{"compound": "5-layer stack of H-MoTe2 in AbA BcB CaC BcB CaC stacking", "system": "stacking written from the bottom layer up, anion sites capitalized", "method": "r2SCAN+rVV10", "van der Waals gap between the facing atomic planes of layers 1 and 2 from the bottom [angstrom]": 3.563, "van der Waals gap between the facing atomic planes of layers 2 and 3 from the bottom [angstrom]": 3.556, "van der Waals gap between the facing atomic planes of layers 3 and 4 from the bottom [angstrom]": 3.560, "van der Waals gap between the facing atomic planes of layers 4 and 5 from the bottom [angstrom]": 3.568}
{"compound": "6L WSe2 with AbA/CaC/BcB/CaC/AbA/BcB stacking", "system": "stacking written from the bottom layer up, anion sites capitalized", "method": "LDA", "remark": "not checked against measurements", "van der Waals gap between the facing atomic planes of layers 1 and 2 from the bottom [angstrom]": 3.077, "van der Waals gap between the facing atomic planes of layers 2 and 3 from the bottom [angstrom]": 3.086, "van der Waals gap between the facing atomic planes of layers 3 and 4 from the bottom [angstrom]": 3.088, "van der Waals gap between the facing atomic planes of layers 4 and 5 from the bottom [angstrom]": 3.085, "van der Waals gap between the facing atomic planes of layers 5 and 6 from the bottom [angstrom]": 3.077}